DFT results

Q: What does r²SCAN+rVV10 give for C24H30Cd2N2O10 (P-1, No. 2)?
A: The 24 component of the elastic stiffness tensor in Voigt notation is -4.0 GPa, the 25 component of the elastic stiffness tensor in Voigt notation is -0.1 GPa, the 26 component of the elastic stiffness tensor in Voigt notation is -2.6 GPa, the 34 component of the elastic stiffness tensor in Voigt notation is -4.5 GPa, the 35 component of the elastic stiffness tensor in Voigt notation is -6.3 GPa and the 36 component of the elastic stiffness tensor in Voigt notation is 3.0 GPa.

Task: estimate the r²SCAN result for orthorhombic antiperovskite Ca3PN.
Answer: b-axis electron effective mass 0.38 m0, electron effective mass m_e* along the a direction 0.71 m0 and effective electron mass in the c direction 0.90 m0

Task: estimate the r²SCAN+rVV10 result for Rb2Y2ZrSe6 (C2/m, No. 12).
Answer: Zr–Se nearest-neighbor distance 2.72 angstrom, Y–Se nearest-neighbor distance 2.85 angstrom and Rb–Se nearest-neighbor distance 3.39 angstrom

Q: What does r²SCAN give for Gd4B4O11F2 (C2/c, No. 15)?
A: The atomic volume is 10.3 Å^3/atom.

Q: What does r²SCAN give for 99Ru Mössbauer spectroscopy of YNi2RuGa4 (R-3m, No. 166)?
A: The Ru Mössbauer shift δ (w.r.t. Ru metal) is -0.51 mm/s, the Ru Mössbauer quadrupole coupling constant e²qQ is -0.17 mm/s, the zz component of the Ru electric-field-gradient tensor in its principal axis system is -2.22 ×10²¹ V/m² and the EFG asymmetry parameter η at the Ru site is 0.00.

Task: estimate the r²SCAN+rVV10 result for TmPaS4 (P2/m, No. 10).
Answer: DOS effective mass m*_DOS (holes) 1.7 m0, N_v at 300 K 5.7e+19 cm⁻³ and E(VB) − E(VB−1) 0.50 eV

Q: What does r²SCAN give for CuRhAsO6 (P-31c, No. 163)?
A: The saturation magnetisation μ_0M_s is 0.39 T and the DOS spin polarization at E_F is -99 %.

Task: estimate the r²SCAN shifted to the HSE06 gap result for CaIn2HfO6 (R3, No. 146).
Answer: refractive index in the long-wavelength limit 1.96, electronic dielectric constant 3.84, n(589 nm) 2.00, Δn (long-wavelength limit) 0.042, optical anisotropy Δn (589 nm) 0.044 and ν_d 34

Q: What does r²SCAN give for Rh3Ge2 (P-3m1, No. 164)?
A: The colour parameter L* is 74, the a* is 3, the b* value is -2 and the chroma C* is 4.

Task: estimate the r²SCAN result for TiPd3Zn2 (P4/mmm, No. 123).
Answer: K_0 164 GPa

Q: What does r²SCAN give for τ-Ti3Co20B6?
A: The Fermi-level DOS projected onto Ti 3d orbitals (per eV per Ti atom) is 0.50, the Fermi-level DOS projected onto Co 3d orbitals (per eV per Co atom) is 0.62 and the Fermi-level DOS projected onto B 2p orbitals (per eV per B atom) is 0.18.

Q: What does r²SCAN give for Hf5Ir3 (P6_3/mcm, No. 193)?
A: The computed band gap is 0.00 eV.

Q: What does r²SCAN give for NiPtGe2 (Pmn2_1, No. 31)?
A: The real relative permittivity (n² − k²) at 633 nm is 3.2 and the imaginary part of the dielectric function at 633 nm is 23.

Q: What does r²SCAN give for Sr2Zn2Sn (C2/m, No. 12)?
A: The ε_2 at 0.5 eV excluding the intraband (Drude) term is 36, the ε_2 at 0.75 eV excluding the intraband (Drude) term is 30, the ε_2 at 1 eV excluding the intraband (Drude) term is 23, the ε_2 at 1.25 eV excluding the intraband (Drude) term is 23, the ε_2 at 1.5 eV excluding the intraband (Drude) term is 21 and the ε_2 at 2 eV excluding the intraband (Drude) term is 16.

Task: estimate the r²SCAN result for YCu5Al (Pnma, No. 62).
Answer: per-atom electron population of the occupied Y(4d) states 2.4, E_F-referenced center of mass of the occupied Y 4d partial DOS -2.82 eV, per-atom electron population of the occupied Cu(3d) states 9.7, E_F-referenced center of mass of the occupied Cu 3d partial DOS -3.25 eV, per-atom electron population of the occupied Al(3p) states 2.8 and E_F-referenced center of mass of the occupied Al 3p partial DOS -3.03 eV

Task: estimate the r²SCAN result for MgHfAuIn (P4mm).
Answer: per-atom electron population of the occupied In(5p) states 2.6 and E_F-referenced center of mass of the occupied In 5p partial DOS -3.08 eV

Q: What does r²SCAN+rVV10 give for CsGdSeS (P6_3mc, No. 186)?
A: The Gd quadrupolar coupling constant C_Q (absolute value) is 143 MHz, the highest Gd NQR frequency is 71.7 MHz, the zz component of the Se electric-field-gradient tensor in its principal axis system is 0.50 ×10²¹ V/m², the EFG asymmetry parameter η at the Se site is 0.04, the zz component of the S electric-field-gradient tensor in its principal axis system is -0.35 ×10²¹ V/m² and the EFG asymmetry parameter η at the S site is 0.04.

Task: estimate the r²SCAN+rVV10 result for TaVW2S8 (Pmm2).
Answer: 11 component of the elastic stiffness tensor in Voigt notation 225 GPa, 12 component of the elastic stiffness tensor in Voigt notation 8.6 GPa, 13 component of the elastic stiffness tensor in Voigt notation 57.2 GPa, 22 component of the elastic stiffness tensor in Voigt notation 54.1 GPa, 23 component of the elastic stiffness tensor in Voigt notation 7.9 GPa and 33 component of the elastic stiffness tensor in Voigt notation 222 GPa

Task: estimate the r²SCAN result for Y5Ag2In (I4/mcm, No. 140).
Answer: computed band gap 0.00 eV

Task: estimate the r²SCAN result for Am4O4S3 (Amm2, No. 38).
Answer: net magnetization 2.18 μB/atom

Q: What does r²SCAN+rVV10 shifted to the HSE06 gap give for Ba2CaAl2Sb4 (C2/m, No. 12)?
A: The refractive index in the long-wavelength limit is 3.46, the electronic dielectric constant is 12.0, the n(589 nm) is 3.70, the Δn (long-wavelength limit) is 0.221, the optical anisotropy Δn (589 nm) is 0.461 and the energy at which direct absorption first reaches 1 per micrometre is 0.56 eV.

Task: estimate the r²SCAN result for MgTeO4 (Cmmm, No. 65).
Answer: E(VB) − E(VB−1) 0.69 eV

Q: What does r²SCAN+rVV10 give for HgCdS2 (P3m1, No. 156)?
A: The modulus of rigidity (G) is 14.5 GPa, the Young's modulus E is 40.3 GPa, the Poisson's ratio σ is 0.39, the mass density is 6.18 g/cc, the hydrostatic bulk modulus is 62.2 GPa and the Ranganathan–Ostoja-Starzewski anisotropy index is 0.26.

Q: What does r²SCAN+rVV10 give for C26H46Si2 (P-1, No. 2)?
A: The average volume of silicon atoms by Bader partitioning is 4.4 Å³, the average volume of carbon atoms by Bader partitioning is 10.6 Å³ and the average volume of hydrogen atoms by Bader partitioning is 6.8 Å³.

Q: What does r²SCAN+U give for KMnGa2(PO4)3·2H2O (C2/c, No. 15)?
A: The electron density-of-states effective mass is 0.30 m0, the effective DOS N_c (T = 300 K) is 4.1e+18 cm⁻³, the energy offset of the next same-spin conduction band is 1.50 eV, the spin splitting between the conduction band edges is 0.11 eV, the effective hole mass is 44 m0 and the DOS effective mass m*_DOS (holes) is 11 m0.

Q: What does r²SCAN give for La2Pd5Al3 (Ibam, No. 72)?
A: The optical absorption per unit volume of a small spherical particle in water between 400 and 700 nm is 22 μm²/μm³ and the optical absorption per unit volume of a small spherical particle in water between 700 and 1350 nm is 5.4 μm²/μm³.

Q: What does r²SCAN+U give for RbNi(SO3)2 (R-3, No. 148)?
A: The S–O nearest-neighbor distance is 1.50 angstrom, the Ni–O nearest-neighbor distance is 2.04 angstrom and the Rb–O nearest-neighbor distance is 2.99 angstrom.

Q: What does r²SCAN+U give for Cs2UI5Br (Cm, No. 8)?
A: The E_form is -1.55 eV atom⁻¹.

Q: What does r²SCAN+U give for AcUZrO6 (P-31c, No. 163)?
A: The electron density-of-states effective mass is 11 m0, the effective DOS N_c (T = 300 K) is 9.6e+20 cm⁻³, the energy offset of the next same-spin conduction band is 0.00 eV, the spin splitting between the conduction band edges is 0.27 eV, the DOS effective mass m*_DOS (holes) is 25 m0 and the N_v at 300 K is 3.2e+21 cm⁻³.

Q: What does r²SCAN+U give for Y2CuFeO6 (P2_1/c, No. 14)?
A: The m_e* is 2.30 m0.

Q: What does r²SCAN+U give for CsV3O(PO4)(P2O7)2 (Cm, No. 8)?
A: The net magnetization is 0.11 μB/atom.

Q: What does r²SCAN+rVV10 give for CuS2O6F2 (P-1, No. 2)?
A: The N_v at 300 K is 1.2e+21 cm⁻³ and the energy offset ΔE to the next same-spin valence band is 0.54 eV.